{"formula": "W3VS3Se5", "sg": "P3m1, #156", "xc": "DFT (LDA)", "D(E) averaged from about 0.4 eV below to about 0.4 eV above E_F [states/eV per atom]": 0.288, "spin polarization near E_F [%]": -4.77, "largest local magnetic moment (spin contribution) [μ_B]": 0.364}